{"formula": "neutral Mn atom interacting with a second neutral Mn atom in vacuum", "case": "b = 0 trajectory on the lowest electronic state found, as a function of relative translational energy", "xc": "scalar-relativistic ωB97M-V", "remark": "not checked against measurements", "r_min at 3000 eV [angstrom]": 0.3501}
{"formula": "isolated neutral He–Mo diatomic system", "case": "b = 0 trajectory on the lowest electronic state found, as a function of relative translational energy", "xc": "scalar-relativistic ωB97M-V", "remark": "not checked against measurements", "r_min at 1 eV [angstrom]": 1.825, "r_min at 3 eV [angstrom]": 1.469, "r_min at 10 eV [angstrom]": 1.159, "r_min at 30 eV [angstrom]": 0.900, "r_min at 100 eV [angstrom]": 0.637, "r_min at 300 eV [angstrom]": 0.443}
{"formula": "isolated neutral Li–Ar diatomic system", "case": "b = 0 trajectory on the lowest electronic state found, as a function of relative translational energy", "xc": "scalar-relativistic MP2", "remark": "not checked against measurements", "r_min at 1000 eV [angstrom]": 0.2378, "r_min at 3000 eV [angstrom]": 0.1243}
{"formula": "isolated neutral Mg–K diatomic system", "case": "b = 0 trajectory on the lowest electronic state found, as a function of relative translational energy", "xc": "scalar-relativistic ωB97M-V", "remark": "not checked against measurements", "r_min at 1000 eV [angstrom]": 0.4149, "r_min at 3000 eV [angstrom]": 0.2514}
{"formula": "isolated neutral S–Zr diatomic system", "case": "b = 0 trajectory on the lowest electronic state found, as a function of relative translational energy", "xc": "scalar-relativistic Hartree-Fock", "remark": "not checked against measurements", "r_min at 1000 eV [angstrom]": 0.533, "r_min at 3000 eV [angstrom]": 0.3609}
{"formula": "isolated neutral P–Hf diatomic system", "case": "b = 0 trajectory on the lowest electronic state found, as a function of relative translational energy", "xc": "scalar-relativistic MP2", "remark": "not checked against measurements; lacks spin-orbit coupling, which matters here", "r_min at 1 eV [angstrom]": 1.725, "r_min at 3 eV [angstrom]": 1.666, "r_min at 10 eV [angstrom]": 1.517, "r_min at 100 eV [angstrom]": 1.038, "r_min at 300 eV [angstrom]": 0.801}
{"formula": "isolated neutral Ru–Pt diatomic system", "case": "b = 0 trajectory on the lowest electronic state found, as a function of relative translational energy", "xc": "scalar-relativistic PBE0", "remark": "not checked against measurements", "r_min at 300 eV [angstrom]": 0.963, "r_min at 1000 eV [angstrom]": 0.733, "r_min at 3000 eV [angstrom]": 0.538}
{"formula": "isolated neutral Cu–Ir diatomic system", "case": "b = 0 trajectory on the lowest electronic state found, as a function of relative translational energy", "xc": "scalar-relativistic LDA", "remark": "not checked against measurements; lacks spin-orbit coupling, which matters here", "r_min at 1 eV [angstrom]": 1.720, "r_min at 3 eV [angstrom]": 1.654, "r_min at 10 eV [angstrom]": 1.508, "r_min at 30 eV [angstrom]": 1.319, "r_min at 100 eV [angstrom]": 1.084}
{"formula": "isolated neutral Fe–W diatomic system", "case": "b = 0 trajectory on the lowest electronic state found, as a function of relative translational energy", "xc": "scalar-relativistic r2SCAN", "remark": "not checked against measurements; lacks spin-orbit coupling, which matters here", "r_min at 1 eV [angstrom]": 1.623, "r_min at 3 eV [angstrom]": 1.546, "r_min at 10 eV [angstrom]": 1.412, "r_min at 30 eV [angstrom]": 1.249, "r_min at 100 eV [angstrom]": 1.039}
{"formula": "isolated neutral Ru–Bi diatomic system", "case": "b = 0 trajectory on the lowest electronic state found, as a function of relative translational energy", "xc": "scalar-relativistic MP2", "remark": "not checked against measurements; lacks spin-orbit coupling, which matters here", "r_min at 1 eV [angstrom]": 1.958, "r_min at 3 eV [angstrom]": 1.887, "r_min at 10 eV [angstrom]": 1.733, "r_min at 30 eV [angstrom]": 1.532}
{"formula": "isolated neutral Mn–Xe diatomic system", "case": "b = 0 trajectory on the lowest electronic state found, as a function of relative translational energy", "xc": "scalar-relativistic ωB97M-V", "remark": "not checked against measurements", "r_min at 1 eV [angstrom]": 2.617, "r_min at 3 eV [angstrom]": 2.159, "r_min at 10 eV [angstrom]": 1.769, "r_min at 30 eV [angstrom]": 1.448, "r_min at 100 eV [angstrom]": 1.131, "r_min at 300 eV [angstrom]": 0.873}
{"formula": "an isolated pair of neutral Hg atoms", "case": "lowest electronic state found, head-on collision, by centre-of-mass energy", "xc": "scalar-relativistic r2SCAN", "remark": "not checked against measurements", "r_min at 1 eV [angstrom]": 2.396, "r_min at 3 eV [angstrom]": 2.161, "r_min at 10 eV [angstrom]": 1.886, "r_min at 30 eV [angstrom]": 1.625, "r_min at 100 eV [angstrom]": 1.328, "r_min at 300 eV [angstrom]": 1.064}
{"formula": "isolated neutral W–Tl diatomic system", "case": "b = 0 trajectory on the lowest electronic state found, as a function of relative translational energy", "xc": "scalar-relativistic MP2", "remark": "not checked against measurements; lacks spin-orbit coupling, which matters here", "r_min at 100 eV [angstrom]": 1.280}
{"formula": "an isolated pair of neutral Ar and W atoms", "case": "lowest electronic state found, head-on collision, by centre-of-mass energy", "xc": "scalar-relativistic MP2", "remark": "not checked against measurements", "r_min at 300 eV [angstrom]": 0.835, "r_min at 1000 eV [angstrom]": 0.598, "r_min at 3000 eV [angstrom]": 0.4239}
{"formula": "isolated neutral Ca–Ir diatomic system", "case": "b = 0 trajectory on the lowest electronic state found, as a function of relative translational energy", "xc": "scalar-relativistic r2SCAN", "remark": "not checked against measurements; lacks spin-orbit coupling, which matters here", "r_min at 1 eV [angstrom]": 1.681, "r_min at 3 eV [angstrom]": 1.612, "r_min at 10 eV [angstrom]": 1.476, "r_min at 30 eV [angstrom]": 1.299, "r_min at 100 eV [angstrom]": 1.065}
{"formula": "isolated neutral P–Pt diatomic system", "case": "b = 0 trajectory on the lowest electronic state found, as a function of relative translational energy", "xc": "scalar-relativistic Hartree-Fock", "remark": "not checked against measurements; lacks spin-orbit coupling, which matters here", "r_min at 1 eV [angstrom]": 1.795, "r_min at 3 eV [angstrom]": 1.681, "r_min at 10 eV [angstrom]": 1.504, "r_min at 30 eV [angstrom]": 1.299, "r_min at 100 eV [angstrom]": 1.049}